First-principles data

When ZrTi₂Ni [Cmcm, no. 63] is calculated with phonons alone in r2SCAN, at 300 K, the electron MFP at 300 K from r²SCAN is 4.3 nm.
When (CH₃NH₃)₂HgI₄ [Cmce, no. 64] is calculated with HSE06+D3, the net spin moment is 0.00 Bohr magnetons per atom.
When HfS₂I₂ [C2/m, no. 12] is calculated with HSE, the theoretical VBM–CBM gap is 2.45 eV.
When Zn3Al2Te6 [C2] (temperature: 900, bands: hse06, carriers: electrons, doping: 19) is calculated with r2SCAN's bands fitted to HSE06's (with spin-orbit coupling), the band gap used in the calculation (HSE06 with spin-orbit coupling) is 2.19 eV.
When ordered In₀.₂₅Ga₀.₇₅Te [P6₃mc, no. 186] is calculated with r²SCAN, the net spin moment is 0.00 Bohr magnetons per atom.
We ran r²SCAN on CaLaCu₄ [Immm, no. 71] and found that its enthalpy of formation is -0.14 eV atom⁻¹.
When Ag₂BeSnS₄ [I4̄2m, no. 121] is calculated with HSE06 with spin-orbit coupling where it matters, over all directions, the CBM effective mass is 0.25 m0.
When KCuSc₂Se₄ [Cmcm, no. 63] is calculated with HSE, the theoretical smallest valence-to-conduction band separation at the same k-point is 1.75 eV, the mass density is 4.56 g/cm³ and the decomposition energy (negative if stable) is 28 meV/atom.
We ran r²SCAN on Rb3FeO3 [C2/m] and found that its net spin moment is 0.00 Bohr magnetons per atom.
When the (041) surface of ScSe5 [Cmcm] is calculated with r2SCAN+D4, the work function φ is 5.25 eV.
We ran phonons alone in PBEsol, at 300 K on rock-salt NbC [Fm-3m] and found that its electron mean free path λ (300 K) is 4.2 nm.
When Ti4N5 [I4/m] (compare: mixture) is calculated with DFT-LDA, the volume in the local-density approximation is 9.74 Å³/atom and the LDA formation energy is -1.864 eV atom⁻¹.
We ran r²SCAN on Na₂ZnSi₂O₆ [C2/c, no. 15] and found that its net spin moment is 0.00 Bohr magnetons per atom.
When Pb₂CdTeO₆ [C2/c, no. 15] is calculated with r²SCAN, the average volume per atom is 14.1 Å³/atom.
When the (010) surface of Ca(IO3)2·H2O [P21/c] is calculated with r²SCAN, the E_surf is 0.39 J m⁻².
We ran r²SCAN on the (10-10) surface of Rb2Sc4O7 [P-31m] and found that its E_surf is 0.93 J m⁻².
We ran r²SCAN on Lu₅Ni₂Pb [I4/mcm, no. 140] and found that its net spin moment is 0.00 Bohr magnetons per atom.
We ran Meep, on r2SCAN with the gap of HSE06 on CaVO₂ [R3̄m, no. 166] and found that its WGP extinction ratio at 248 nm is 13.8 dB and its wire-grid polarizer transmittance at 248 nm is 47 %.
When a (101̄0) slab of Mn₃Co₃Ga₂ [R3m, no. 160] is calculated with r²SCAN, the E_surf is 2.25 J m⁻².
We ran r²SCAN on Mg2Sn3O8 [P63mc] and found that its mass density is 5.61 g/cm³, its decomposition energy (negative if stable) is 67 meV/atom and its cohesive energy is 4.91 eV atom⁻¹.
We ran r²SCAN on DyFe₂SiC [Cmcm, no. 63] and found that its enthalpy of formation is -0.46 eV atom⁻¹.
We ran r2SCAN+rVV10 on CuHg₂AlSe₄ [I4̄, no. 82] and found that its r2SCAN Boltzmann-transport lattice thermal conductivity κl along the best-conducting direction at 300 K is 0.69 W m⁻¹ K⁻¹.
When Mg₂NbN₃ [Cmc2₁, no. 36] is calculated with r²SCAN, the mass density is 3.86 g/cm³, the decomposition energy (negative if stable) is 44 meV/atom and the cohesive energy is 5.23 eV atom⁻¹.
We ran PBE0 on Na₂AlSn(PO₄)₃ [Cc, no. 9] (remark: without LO-TO splitting) and found that its top zone-centre optical mode is 1256 cm^-1.